Calculated properties

Q: What does r2SCAN+rVV10 give for a (010)-oriented surface of monoclinic yttrium cadmium selenide (Y2CdSe4) [P2/c, No. 13]?
A: The ionization energy is 6.35 eV.

Q: What does r2SCAN+rVV10 give for a (10-14)-oriented surface of rhombohedral cesium lanthanum selenide (CsLaSe2) [R-3m, No. 166]?
A: The ionization energy is 4.58 eV.

Q: What does r2SCAN+rVV10 give for a (100)-oriented surface of tetragonal aluminum tantalum oxide (AlTaO4) [I41md, No. 109]?
A: The ionization energy is 8.01 eV.

Q: What does r2SCAN+rVV10 give for a (10-10)-oriented wurtzite AlN surface?
A: The ionization energy is 5.83 eV.
Experiment gives AlN (P63mc) an ionisation energy of 9.5 eV (air-exposed epitaxial film, unchanged after sputter and anneal, synchrotron ARUPS).